Relaxed structures from a DFT study of Cu(dmap)2 adsorbed on Al/Cu-terminated η2-CuAl(001) (axes b < c < a)

They can include metastable forms and reference structures, such as a clean host or a free molecule. Learned potentials proposed many of the starting structures, and made any amorphous part.

A slab (Al72C10Cu67H24N2O2), relaxed in rev-vdW-DF2 with the first 96 atoms held:
177
Lattice="12.7364 0 0 -3.9308 11.6078 0 0 0 30" pbc="T T F"
Al 2.988 1.012 6
Al 9.356 1.012 6
Cu 0.957 2.48 6.026
Cu 7.325 2.48 6.026
Al 1.677 4.881 6
Al 8.045 4.881 6
Cu -0.354 6.35 6.026
Cu 6.015 6.35 6.026
Al 0.367 8.75 6
Al 6.735 8.75 6
Cu -1.664 10.219 6.026
Cu 4.704 10.219 6.026
Al 0.236 0.08 6.053
Al 6.604 0.08 6.053
Al -1.074 3.949 6.053
Al 5.294 3.949 6.053
Al -2.385 7.819 6.053
Al 3.984 7.819 6.053
Cu 3.058 3.192 7.314
Cu 9.426 3.192 7.314
Cu 1.748 7.061 7.314
Cu 8.116 7.061 7.314
Cu 0.438 10.931 7.314
Cu 6.806 10.931 7.314
Cu 5.284 1.789 7.399
Cu 11.652 1.789 7.399
Cu 3.973 5.659 7.399
Cu 10.341 5.659 7.399
Cu 2.663 9.528 7.399
Cu 9.031 9.528 7.399
Al 0.909 2.464 8.638
Al 7.277 2.464 8.638
Al -0.401 6.334 8.638
Al 5.967 6.334 8.638
Al -1.711 10.203 8.638
Al 4.657 10.203 8.638
Al 3.487 1.181 8.86
Al 9.855 1.181 8.86
Al 2.177 5.05 8.86
Al 8.545 5.05 8.86
Al 0.866 8.919 8.86
Al 7.235 8.919 8.86
Al 4.754 3.767 9.083
Al 11.123 3.767 9.083
Al 3.444 7.636 9.083
Al 9.812 7.636 9.083
Al 2.134 11.505 9.083
Al 8.502 11.505 9.083
Cu 1.69 0.572 10.321
Cu 8.059 0.572 10.321
Cu 0.38 4.442 10.321
Cu 6.748 4.442 10.321
Cu -0.93 8.311 10.321
Cu 5.438 8.311 10.321
Cu 2.605 3.039 10.406
Cu 8.974 3.039 10.406
Cu 1.295 6.908 10.406
Cu 7.663 6.908 10.406
Cu -0.015 10.777 10.406
Cu 6.353 10.777 10.406
Al 3.986 1.35 11.72
Al 10.354 1.35 11.72
Al 0.37 2.282 11.668
Al 6.738 2.282 11.668
Cu 4.707 3.75 11.694
Cu 11.075 3.75 11.694
Al 2.676 5.219 11.72
Al 9.044 5.219 11.72
Al -0.941 6.151 11.668
Al 5.427 6.151 11.668
Cu 3.397 7.62 11.694
Cu 9.765 7.62 11.694
Al 1.366 9.088 11.72
Al 7.734 9.088 11.72
Al -2.251 10.02 11.668
Al 4.117 10.02 11.668
Cu 2.086 11.489 11.694
Cu 8.455 11.489 11.694
Cu 1.75 0.593 12.982
Cu 8.119 0.593 12.982
Cu 0.44 4.462 12.982
Cu 6.808 4.462 12.982
Cu -0.87 8.331 12.982
Cu 5.498 8.331 12.982
Cu 2.666 3.059 13.067
Cu 9.034 3.059 13.067
Cu 1.355 6.928 13.067
Cu 7.723 6.928 13.067
Cu 0.045 10.798 13.067
Cu 6.413 10.798 13.067
Al 4.659 3.734 14.305
Al 11.028 3.734 14.305
Al 3.349 7.604 14.305
Al 9.717 7.604 14.305
Al 2.039 11.473 14.305
Al 8.407 11.473 14.305
Al 7.225 2.443 14.546
Al -0.461 6.305 14.541
Al 5.913 6.315 14.537
Al 4.598 10.182 14.527
Al 0.889 2.447 14.621
Al -1.787 10.203 14.555
Al 2.123 5.06 14.738
Al 7.185 8.903 14.75
Al 3.434 1.133 14.78
Al 9.808 1.163 14.752
Al 8.482 5.031 14.777
Al 0.814 8.889 14.762
Cu 7.591 0.41 16.15
Cu 5.437 1.844 16.072
Cu 11.808 1.795 16.096
Cu 4.135 5.716 16.057
Cu 10.494 5.715 16.074
Cu 4.977 8.153 16.141
Cu 2.828 9.578 16.055
Cu 9.157 9.62 16.075
Cu 1.205 0.463 16.229
Cu -0.079 4.254 16.188
Cu 6.278 4.282 16.167
Cu -1.397 8.159 16.157
Al 3.963 3.511 17.138
Al 10.36 3.496 17.115
Al 2.703 7.39 17.149
Al 9.053 7.397 17.144
Cu 9.692 1.127 17.248
Cu 2.026 5.022 17.227
Cu 7.079 8.855 17.246
Al 1.405 11.244 17.161
Cu 3.361 1.14 17.298
Al 7.698 2.605 17.309
Cu 8.389 5 17.297
Al 0.028 6.478 17.289
Al 6.386 6.475 17.311
Cu 0.728 8.865 17.279
Al -1.251 10.347 17.282
Al 5.141 10.362 17.251
Al 7.819 11.266 17.537
Al 1.284 2.662 17.622
Cu 1.585 0.276 18.821
O 8.348 11.413 19.246
O 1.096 2.33 19.358
H 11.431 2.281 19.568
H -1.282 4.051 19.874
H 1.081 4.947 19.938
H -2.206 8.888 19.97
H 8.414 9.466 19.961
H -0.538 9.499 20.064
C -1.029 3.047 20.309
H 6.107 10.352 20.306
C 8.265 10.503 20.335
H 9.366 1.896 20.381
C 0.496 2.938 20.502
C -1.515 9.499 20.567
H 9.095 3.627 20.738
N -2.021 10.88 20.68
C 1.207 4.258 20.789
H 2.285 4.084 20.922
H 3.846 0.053 20.961
C 6.908 10.595 21.02
C 9.502 2.674 21.149
C -3.36 10.876 21.316
H 10.68 0.008 21.401
H 0.65 2.253 21.359
C 2.869 0.07 21.465
H 2.525 1.111 21.525
N 10.913 2.777 21.504
H -1.406 9.043 21.571
H 0.361 0.285 21.682
H 0.815 4.75 21.69
H 6.845 9.883 21.859
H 8.914 2.401 22.038
H 10.874 4.795 22.232
H -3.363 10.19 22.187
H -0.947 11.269 22.488
C 11.103 3.754 22.565
H -0.6 3.73 22.935
H 10.438 3.511 23.406

A slab (Al72C10Cu67H24N2O2), relaxed in rev-vdW-DF2 with the first 96 atoms held:
177
Lattice="12.7364 0 0 -3.9308 11.6078 0 0 0 30" pbc="T T F"
Al 2.988 1.012 6
Al 9.356 1.012 6
Cu 0.957 2.48 6.026
Cu 7.325 2.48 6.026
Al 1.677 4.881 6
Al 8.045 4.881 6
Cu -0.354 6.35 6.026
Cu 6.015 6.35 6.026
Al 0.367 8.75 6
Al 6.735 8.75 6
Cu -1.664 10.219 6.026
Cu 4.704 10.219 6.026
Al 0.236 0.08 6.053
Al 6.604 0.08 6.053
Al -1.074 3.949 6.053
Al 5.294 3.949 6.053
Al -2.385 7.819 6.053
Al 3.984 7.819 6.053
Cu 3.058 3.192 7.314
Cu 9.426 3.192 7.314
Cu 1.748 7.061 7.314
Cu 8.116 7.061 7.314
Cu 0.438 10.931 7.314
Cu 6.806 10.931 7.314
Cu 5.284 1.789 7.399
Cu 11.652 1.789 7.399
Cu 3.973 5.659 7.399
Cu 10.341 5.659 7.399
Cu 2.663 9.528 7.399
Cu 9.031 9.528 7.399
Al 0.909 2.464 8.638
Al 7.277 2.464 8.638
Al -0.401 6.334 8.638
Al 5.967 6.334 8.638
Al -1.711 10.203 8.638
Al 4.657 10.203 8.638
Al 3.487 1.181 8.86
Al 9.855 1.181 8.86
Al 2.177 5.05 8.86
Al 8.545 5.05 8.86
Al 0.866 8.919 8.86
Al 7.235 8.919 8.86
Al 4.754 3.767 9.083
Al 11.123 3.767 9.083
Al 3.444 7.636 9.083
Al 9.812 7.636 9.083
Al 2.134 11.505 9.083
Al 8.502 11.505 9.083
Cu 1.69 0.572 10.321
Cu 8.059 0.572 10.321
Cu 0.38 4.442 10.321
Cu 6.748 4.442 10.321
Cu -0.93 8.311 10.321
Cu 5.438 8.311 10.321
Cu 2.605 3.039 10.406
Cu 8.974 3.039 10.406
Cu 1.295 6.908 10.406
Cu 7.663 6.908 10.406
Cu -0.015 10.777 10.406
Cu 6.353 10.777 10.406
Al 3.986 1.35 11.72
Al 10.354 1.35 11.72
Al 0.37 2.282 11.668
Al 6.738 2.282 11.668
Cu 4.707 3.75 11.694
Cu 11.075 3.75 11.694
Al 2.676 5.219 11.72
Al 9.044 5.219 11.72
Al -0.941 6.151 11.668
Al 5.427 6.151 11.668
Cu 3.397 7.62 11.694
Cu 9.765 7.62 11.694
Al 1.366 9.088 11.72
Al 7.734 9.088 11.72
Al -2.251 10.02 11.668
Al 4.117 10.02 11.668
Cu 2.086 11.489 11.694
Cu 8.455 11.489 11.694
Cu 1.75 0.593 12.982
Cu 8.119 0.593 12.982
Cu 0.44 4.462 12.982
Cu 6.808 4.462 12.982
Cu -0.87 8.331 12.982
Cu 5.498 8.331 12.982
Cu 2.666 3.059 13.067
Cu 9.034 3.059 13.067
Cu 1.355 6.928 13.067
Cu 7.723 6.928 13.067
Cu 0.045 10.798 13.067
Cu 6.413 10.798 13.067
Al 4.659 3.734 14.305
Al 11.028 3.734 14.305
Al 3.349 7.604 14.305
Al 9.717 7.604 14.305
Al 2.039 11.473 14.305
Al 8.407 11.473 14.305
Al 7.225 2.443 14.547
Al -0.461 6.305 14.54
Al 5.913 6.315 14.537
Al 4.598 10.183 14.527
Al 0.889 2.447 14.621
Al -1.787 10.204 14.555
Al 2.123 5.06 14.738
Al 7.185 8.903 14.749
Al 3.435 1.133 14.78
Al 9.808 1.163 14.752
Al 8.482 5.031 14.777
Al 0.815 8.889 14.762
Cu 5.437 1.845 16.072
Cu 11.808 1.794 16.096
Cu 4.135 5.716 16.058
Cu 10.494 5.715 16.074
Cu 4.977 8.153 16.141
Cu 2.828 9.578 16.055
Cu 9.157 9.62 16.073
Cu 7.592 0.41 16.15
Cu 1.205 0.463 16.229
Cu -0.079 4.254 16.187
Cu 6.278 4.282 16.167
Cu -1.397 8.16 16.157
Al 3.963 3.512 17.139
Al 10.36 3.496 17.114
Al 2.703 7.39 17.149
Al 9.054 7.398 17.145
Cu 9.693 1.126 17.249
Cu 2.026 5.022 17.228
Cu 7.079 8.854 17.245
Al 1.405 11.244 17.161
Cu 3.361 1.141 17.298
Al 7.698 2.605 17.31
Cu 8.389 5 17.298
Al 0.029 6.478 17.288
Al 6.386 6.475 17.311
Cu 0.728 8.866 17.278
Al -1.251 10.347 17.282
Al 5.142 10.362 17.251
Al 7.82 11.264 17.538
Al 1.282 2.663 17.623
Cu 1.589 0.282 18.821
O 8.356 11.404 19.245
O 1.091 2.335 19.359
H 11.425 2.264 19.562
H -1.315 4.029 19.896
H 1.041 4.95 19.938
H -2.154 8.903 19.985
H 8.458 9.456 19.952
H -0.497 9.545 20.079
C 11.692 3.023 20.314
H 6.133 10.291 20.296
C 8.287 10.487 20.33
H 9.371 1.831 20.378
C 0.483 2.934 20.503
C -1.476 9.529 20.58
N -2.006 10.902 20.685
H 9.071 3.551 20.762
C 1.175 4.264 20.79
H 2.256 4.105 20.925
H 3.846 0.108 20.971
C 6.926 10.55 21.012
C 9.497 2.599 21.156
C -3.348 10.877 21.317
H 0.647 2.252 21.359
H 6.747 11.567 21.394
C 2.868 0.11 21.472
H 2.507 1.145 21.528
N 10.906 2.722 21.508
H -1.361 9.081 21.587
H 0.355 0.282 21.682
H 0.774 4.75 21.69
H 6.876 9.836 21.85
H 8.917 2.302 22.043
H -3.344 10.19 22.187
H 10.832 4.729 22.261
H -0.945 11.313 22.496
C 11.084 3.69 22.58
H -0.617 3.682 22.943
H 10.429 3.423 23.422

A slab (Al72C10Cu67H24N2O2), relaxed in rev-vdW-DF2 with the first 96 atoms held:
177
Lattice="12.7364 0 0 -3.9308 11.6078 0 0 0 30" pbc="T T F"
Al 2.988 1.012 6
Al 9.356 1.012 6
Cu 0.957 2.48 6.026
Cu 7.325 2.48 6.026
Al 1.677 4.881 6
Al 8.045 4.881 6
Cu -0.354 6.35 6.026
Cu 6.015 6.35 6.026
Al 0.367 8.75 6
Al 6.735 8.75 6
Cu -1.664 10.219 6.026
Cu 4.704 10.219 6.026
Al 0.236 0.08 6.053
Al 6.604 0.08 6.053
Al -1.074 3.949 6.053
Al 5.294 3.949 6.053
Al -2.385 7.819 6.053
Al 3.984 7.819 6.053
Cu 3.058 3.192 7.314
Cu 9.426 3.192 7.314
Cu 1.748 7.061 7.314
Cu 8.116 7.061 7.314
Cu 0.438 10.931 7.314
Cu 6.806 10.931 7.314
Cu 5.284 1.789 7.399
Cu 11.652 1.789 7.399
Cu 3.973 5.659 7.399
Cu 10.341 5.659 7.399
Cu 2.663 9.528 7.399
Cu 9.031 9.528 7.399
Al 0.909 2.464 8.638
Al 7.277 2.464 8.638
Al -0.401 6.334 8.638
Al 5.967 6.334 8.638
Al -1.711 10.203 8.638
Al 4.657 10.203 8.638
Al 3.487 1.181 8.86
Al 9.855 1.181 8.86
Al 2.177 5.05 8.86
Al 8.545 5.05 8.86
Al 0.866 8.919 8.86
Al 7.235 8.919 8.86
Al 4.754 3.767 9.083
Al 11.123 3.767 9.083
Al 3.444 7.636 9.083
Al 9.812 7.636 9.083
Al 2.134 11.505 9.083
Al 8.502 11.505 9.083
Cu 1.69 0.572 10.321
Cu 8.059 0.572 10.321
Cu 0.38 4.442 10.321
Cu 6.748 4.442 10.321
Cu -0.93 8.311 10.321
Cu 5.438 8.311 10.321
Cu 2.605 3.039 10.406
Cu 8.974 3.039 10.406
Cu 1.295 6.908 10.406
Cu 7.663 6.908 10.406
Cu -0.015 10.777 10.406
Cu 6.353 10.777 10.406
Al 3.986 1.35 11.72
Al 10.354 1.35 11.72
Al 0.37 2.282 11.668
Al 6.738 2.282 11.668
Cu 4.707 3.75 11.694
Cu 11.075 3.75 11.694
Al 2.676 5.219 11.72
Al 9.044 5.219 11.72
Al -0.941 6.151 11.668
Al 5.427 6.151 11.668
Cu 3.397 7.62 11.694
Cu 9.765 7.62 11.694
Al 1.366 9.088 11.72
Al 7.734 9.088 11.72
Al -2.251 10.02 11.668
Al 4.117 10.02 11.668
Cu 2.086 11.489 11.694
Cu 8.455 11.489 11.694
Cu 1.75 0.593 12.982
Cu 8.119 0.593 12.982
Cu 0.44 4.462 12.982
Cu 6.808 4.462 12.982
Cu -0.87 8.331 12.982
Cu 5.498 8.331 12.982
Cu 2.666 3.059 13.067
Cu 9.034 3.059 13.067
Cu 1.355 6.928 13.067
Cu 7.723 6.928 13.067
Cu 0.045 10.798 13.067
Cu 6.413 10.798 13.067
Al 4.659 3.734 14.305
Al 11.028 3.734 14.305
Al 3.349 7.604 14.305
Al 9.717 7.604 14.305
Al 2.039 11.473 14.305
Al 8.407 11.473 14.305
Al 0.857 2.442 14.548
Al -0.454 6.316 14.541
Al 5.904 6.313 14.54
Al -1.777 10.18 14.521
Al 7.255 2.436 14.61
Al 4.609 10.211 14.592
Al 8.489 5.06 14.742
Al 0.813 8.906 14.741
Al 9.809 1.147 14.758
Al 3.441 1.163 14.756
Al 2.114 5.029 14.779
Al 7.183 8.882 14.772
Cu 5.448 1.798 16.097
Cu 11.805 1.847 16.076
Cu 6.289 4.276 16.144
Cu 4.126 5.713 16.075
Cu 10.499 5.716 16.055
Cu -1.396 8.149 16.147
Cu 2.786 9.602 16.056
Cu 9.194 9.574 16.059
Cu 1.225 0.411 16.156
Cu 7.562 0.431 16.235
Cu -0.091 4.277 16.174
Cu 4.968 8.16 16.167
Al 4.013 3.497 17.132
Al 10.305 3.51 17.121
Al 7.733 11.232 17.11
Cu 9.699 1.14 17.247
Cu 8.386 5.022 17.238
Al 2.693 7.392 17.152
Al 9.063 7.387 17.155
Cu 0.714 8.842 17.231
Al -1.209 10.365 17.226
Cu 3.348 1.117 17.252
Al 1.34 2.598 17.314
Cu 2.027 4.991 17.3
Al 0.02 6.467 17.311
Al 6.392 6.472 17.304
Cu 7.081 8.866 17.297
Al 5.066 10.314 17.395
Al 7.579 2.67 17.566
Al 1.509 11.242 17.55
Cu 7.969 0.37 18.859
O 7.237 2.365 19.307
O 2.102 11.224 19.251
H 4.6 1.533 19.691
H 10.529 1.808 19.979
H 8.949 3.298 20.037
H 0.046 9.652 20.014
H 10.905 0.079 20.132
H 3.284 0.476 20.274
H 6.997 4.807 20.347
C 7.983 2.89 20.405
C 4.312 0.849 20.505
C 1.388 11.289 20.494
C 10.393 0.923 20.614
H 3.886 3.419 20.699
N 8.96 0.606 20.76
H 1.562 9.15 20.794
C 0.779 9.922 20.791
C 7.203 4.011 21.077
H 5.451 10.177 21.09
H 2.436 2.598 21.347
H 2.129 11.523 21.277
C 8.247 1.748 21.387
H 6.25 3.621 21.464
H 10.851 1.108 21.607
C 3.505 2.836 21.551
C 4.913 10.997 21.585
N 4.317 1.64 21.736
H 3.86 10.71 21.693
H 7.271 1.393 21.753
H 0.265 9.911 21.763
H 7.778 4.447 21.91
H 8.826 2.119 22.258
H 3.552 3.463 22.454
H 5.349 11.156 22.591
H 2.832 0.484 22.766
C 3.863 0.89 22.897
H 4.539 0.049 23.105
H 3.862 1.547 23.779

A slab (Al72C10Cu67H24N2O2), relaxed in rev-vdW-DF2 with the first 96 atoms held:
177
Lattice="12.7364 0 0 -3.9308 11.6078 0 0 0 30" pbc="T T F"
Al 2.988 1.012 6
Al 9.356 1.012 6
Cu 0.957 2.48 6.026
Cu 7.325 2.48 6.026
Al 1.677 4.881 6
Al 8.045 4.881 6
Cu -0.354 6.35 6.026
Cu 6.015 6.35 6.026
Al 0.367 8.75 6
Al 6.735 8.75 6
Cu -1.664 10.219 6.026
Cu 4.704 10.219 6.026
Al 0.236 0.08 6.053
Al 6.604 0.08 6.053
Al -1.074 3.949 6.053
Al 5.294 3.949 6.053
Al -2.385 7.819 6.053
Al 3.984 7.819 6.053
Cu 3.058 3.192 7.314
Cu 9.426 3.192 7.314
Cu 1.748 7.061 7.314
Cu 8.116 7.061 7.314
Cu 0.438 10.931 7.314
Cu 6.806 10.931 7.314
Cu 5.284 1.789 7.399
Cu 11.652 1.789 7.399
Cu 3.973 5.659 7.399
Cu 10.341 5.659 7.399
Cu 2.663 9.528 7.399
Cu 9.031 9.528 7.399
Al 0.909 2.464 8.638
Al 7.277 2.464 8.638
Al -0.401 6.334 8.638
Al 5.967 6.334 8.638
Al -1.711 10.203 8.638
Al 4.657 10.203 8.638
Al 3.487 1.181 8.86
Al 9.855 1.181 8.86
Al 2.177 5.05 8.86
Al 8.545 5.05 8.86
Al 0.866 8.919 8.86
Al 7.235 8.919 8.86
Al 4.754 3.767 9.083
Al 11.123 3.767 9.083
Al 3.444 7.636 9.083
Al 9.812 7.636 9.083
Al 2.134 11.505 9.083
Al 8.502 11.505 9.083
Cu 1.69 0.572 10.321
Cu 8.059 0.572 10.321
Cu 0.38 4.442 10.321
Cu 6.748 4.442 10.321
Cu -0.93 8.311 10.321
Cu 5.438 8.311 10.321
Cu 2.605 3.039 10.406
Cu 8.974 3.039 10.406
Cu 1.295 6.908 10.406
Cu 7.663 6.908 10.406
Cu -0.015 10.777 10.406
Cu 6.353 10.777 10.406
Al 3.986 1.35 11.72
Al 10.354 1.35 11.72
Al 0.37 2.282 11.668
Al 6.738 2.282 11.668
Cu 4.707 3.75 11.694
Cu 11.075 3.75 11.694
Al 2.676 5.219 11.72
Al 9.044 5.219 11.72
Al -0.941 6.151 11.668
Al 5.427 6.151 11.668
Cu 3.397 7.62 11.694
Cu 9.765 7.62 11.694
Al 1.366 9.088 11.72
Al 7.734 9.088 11.72
Al -2.251 10.02 11.668
Al 4.117 10.02 11.668
Cu 2.086 11.489 11.694
Cu 8.455 11.489 11.694
Cu 1.75 0.593 12.982
Cu 8.119 0.593 12.982
Cu 0.44 4.462 12.982
Cu 6.808 4.462 12.982
Cu -0.87 8.331 12.982
Cu 5.498 8.331 12.982
Cu 2.666 3.059 13.067
Cu 9.034 3.059 13.067
Cu 1.355 6.928 13.067
Cu 7.723 6.928 13.067
Cu 0.045 10.798 13.067
Cu 6.413 10.798 13.067
Al 4.659 3.734 14.305
Al 11.028 3.734 14.305
Al 3.349 7.604 14.305
Al 9.717 7.604 14.305
Al 2.039 11.473 14.305
Al 8.407 11.473 14.305
Al 0.859 2.449 14.541
Al -0.462 6.311 14.528
Al -1.768 10.183 14.545
Al 7.218 2.451 14.551
Al 5.947 6.337 14.627
Al 4.592 10.155 14.55
Al 8.514 5.008 14.731
Al 3.427 1.159 14.774
Al 9.795 1.166 14.762
Al 2.128 5.037 14.751
Al 0.813 8.9 14.752
Al 7.154 8.929 14.791
Cu 5.438 1.838 16.079
Cu 11.809 1.845 16.052
Cu -0.085 4.281 16.145
Cu 4.102 5.746 16.091
Cu 10.509 5.71 16.061
Cu 2.817 9.533 16.072
Cu 9.179 9.586 16.072
Cu 1.229 0.417 16.158
Cu 7.593 0.412 16.161
Cu 6.267 4.308 16.186
Cu 4.986 8.101 16.239
Cu -1.414 8.151 16.156
Al 3.981 3.521 17.118
Al 10.376 3.511 17.143
Al 9.005 7.353 17.1
Al 1.385 11.229 17.146
Cu 2.011 4.991 17.247
Cu 8.4 4.983 17.209
Al 0.073 6.497 17.248
Cu 0.695 8.872 17.242
Al 7.764 11.269 17.168
Cu 3.334 1.124 17.294
Cu 9.709 1.141 17.281
Al 1.331 2.607 17.312
Al 7.7 2.615 17.313
Cu 7.107 8.871 17.324
Al -1.298 10.344 17.317
Al 5.116 10.37 17.272
Al 2.753 7.401 17.511
Al 6.348 6.398 17.65
Cu 5.189 8.482 18.842
O 3.304 7.643 19.192
O 6.023 6.336 19.403
H 4.685 4.052 19.608
H 8.74 6.026 19.799
H 6.839 4.509 19.89
H 3.404 10.845 19.944
H 2.121 9.132 20.023
H 5.064 11.46 20.118
C 6.701 5.512 20.348
H 0.858 7.032 20.255
C 2.669 8.214 20.328
H 3.261 3.553 20.554
C 4.33 3.805 20.622
C 4.298 10.822 20.581
C 8.092 6.05 20.689
N 4.809 9.443 20.704
H 4.882 2.899 20.97
H 8.034 7.091 21.04
C 1.686 7.232 20.95
H 6.79 10.085 21.032
H 2.206 6.287 21.161
C 3.783 8.561 21.313
N 4.509 4.953 21.49
H 8.569 5.438 21.47
C 6.031 9.463 21.526
C 5.904 5.334 21.644
H 4.274 7.616 21.588
H 6.42 8.443 21.626
H 4.04 11.229 21.579
H 1.26 7.637 21.882
H 6.459 4.569 22.246
H 5.937 6.27 22.232
H 3.368 9.036 22.226
H 5.825 9.876 22.534
H 2.83 4.501 22.668
C 3.897 4.735 22.789
H 4.373 3.898 23.351
H 3.985 5.645 23.403

A slab (Al72C10Cu67H24N2O2), relaxed in rev-vdW-DF2 with the first 96 atoms held:
177
Lattice="12.7364 0 0 -3.9308 11.6078 0 0 0 30" pbc="T T F"
Al 2.988 1.012 6
Al 9.356 1.012 6
Cu 0.957 2.48 6.026
Cu 7.325 2.48 6.026
Al 1.677 4.881 6
Al 8.045 4.881 6
Cu -0.354 6.35 6.026
Cu 6.015 6.35 6.026
Al 0.367 8.75 6
Al 6.735 8.75 6
Cu -1.664 10.219 6.026
Cu 4.704 10.219 6.026
Al 0.236 0.08 6.053
Al 6.604 0.08 6.053
Al -1.074 3.949 6.053
Al 5.294 3.949 6.053
Al -2.385 7.819 6.053
Al 3.984 7.819 6.053
Cu 3.058 3.192 7.314
Cu 9.426 3.192 7.314
Cu 1.748 7.061 7.314
Cu 8.116 7.061 7.314
Cu 0.438 10.931 7.314
Cu 6.806 10.931 7.314
Cu 5.284 1.789 7.399
Cu 11.652 1.789 7.399
Cu 3.973 5.659 7.399
Cu 10.341 5.659 7.399
Cu 2.663 9.528 7.399
Cu 9.031 9.528 7.399
Al 0.909 2.464 8.638
Al 7.277 2.464 8.638
Al -0.401 6.334 8.638
Al 5.967 6.334 8.638
Al -1.711 10.203 8.638
Al 4.657 10.203 8.638
Al 3.487 1.181 8.86
Al 9.855 1.181 8.86
Al 2.177 5.05 8.86
Al 8.545 5.05 8.86
Al 0.866 8.919 8.86
Al 7.235 8.919 8.86
Al 4.754 3.767 9.083
Al 11.123 3.767 9.083
Al 3.444 7.636 9.083
Al 9.812 7.636 9.083
Al 2.134 11.505 9.083
Al 8.502 11.505 9.083
Cu 1.69 0.572 10.321
Cu 8.059 0.572 10.321
Cu 0.38 4.442 10.321
Cu 6.748 4.442 10.321
Cu -0.93 8.311 10.321
Cu 5.438 8.311 10.321
Cu 2.605 3.039 10.406
Cu 8.974 3.039 10.406
Cu 1.295 6.908 10.406
Cu 7.663 6.908 10.406
Cu -0.015 10.777 10.406
Cu 6.353 10.777 10.406
Al 3.986 1.35 11.72
Al 10.354 1.35 11.72
Al 0.37 2.282 11.668
Al 6.738 2.282 11.668
Cu 4.707 3.75 11.694
Cu 11.075 3.75 11.694
Al 2.676 5.219 11.72
Al 9.044 5.219 11.72
Al -0.941 6.151 11.668
Al 5.427 6.151 11.668
Cu 3.397 7.62 11.694
Cu 9.765 7.62 11.694
Al 1.366 9.088 11.72
Al 7.734 9.088 11.72
Al -2.251 10.02 11.668
Al 4.117 10.02 11.668
Cu 2.086 11.489 11.694
Cu 8.455 11.489 11.694
Cu 1.75 0.593 12.982
Cu 8.119 0.593 12.982
Cu 0.44 4.462 12.982
Cu 6.808 4.462 12.982
Cu -0.87 8.331 12.982
Cu 5.498 8.331 12.982
Cu 2.666 3.059 13.067
Cu 9.034 3.059 13.067
Cu 1.355 6.928 13.067
Cu 7.723 6.928 13.067
Cu 0.045 10.798 13.067
Cu 6.413 10.798 13.067
Al 4.659 3.734 14.305
Al 11.028 3.734 14.305
Al 3.349 7.604 14.305
Al 9.717 7.604 14.305
Al 2.039 11.473 14.305
Al 8.407 11.473 14.305
Al 0.843 2.442 14.504
Al 7.188 2.441 14.519
Al -0.46 6.313 14.521
Al -1.759 10.183 14.545
Al 4.592 10.154 14.541
Al 5.927 6.326 14.616
Al 3.444 1.172 14.748
Al 8.508 5.002 14.748
Al 0.819 8.899 14.745
Al 9.798 1.178 14.754
Al 2.14 5.038 14.76
Al 7.161 8.926 14.782
Cu 11.825 1.85 16.043
Cu 1.242 0.421 16.144
Cu 7.6 0.411 16.149
Cu 5.428 1.891 16.104
Cu -0.054 4.291 16.127
Cu 4.123 5.714 16.136
Cu 10.519 5.712 16.056
Cu 2.825 9.524 16.069
Cu 9.19 9.579 16.06
Cu 6.277 4.306 16.197
Cu -1.401 8.149 16.165
Cu 4.982 8.103 16.225
Al 9.047 7.363 17.148
Al 1.391 11.239 17.098
Cu 3.361 1.131 17.245
Al 7.774 2.626 17.204
Al 1.447 2.651 17.187
Al 10.428 3.523 17.165
Cu 8.435 4.991 17.237
Al 0.115 6.492 17.229
Cu 0.708 8.878 17.235
Al 5.134 10.375 17.243
Al 7.787 11.27 17.158
Cu 9.74 1.143 17.264
Cu 2.062 5.001 17.272
Cu 7.123 8.875 17.302
Al -1.291 10.353 17.313
Al 4.156 3.582 17.539
Al 6.39 6.41 17.559
Al 2.772 7.422 17.574
Cu 5.194 8.525 18.826
O 5.927 6.488 19.273
O 3.275 7.672 19.284
H 5.381 1.55 19.611
H 6.553 2.889 19.605
N 4.506 3.463 19.723
H 3.094 1.873 19.76
H 4.591 11.583 19.765
H 7.669 4.546 19.914
C 5.614 2.533 20.043
H 0.785 8.705 19.963
H 2.821 10.181 20.037
H 2.404 3.491 20.069
H 3.775 5.377 20.156
C 3.265 2.836 20.263
C 5.865 5.682 20.422
H 6.189 11.2 20.442
C 4.631 4.76 20.474
H 0.926 7.004 20.468
C 2.794 8.1 20.541
C 5.108 11.092 20.602
C 1.278 8.025 20.677
N 4.753 9.664 20.656
C 7.241 5.103 20.76
C 3.285 9.527 20.796
H 7.925 5.939 20.967
H 5.73 2.44 21.139
H 5.617 6.357 21.265
H 3.234 7.429 21.312
H 3.377 2.675 21.351
H 4.495 4.504 21.544
H 4.828 11.6 21.549
H 7.205 4.452 21.647
H 6.544 9.087 21.605
H 0.971 8.298 21.699
C 5.462 9.066 21.798
H 2.964 9.873 21.801
H 5.151 8.026 21.942
H 5.251 9.627 22.731
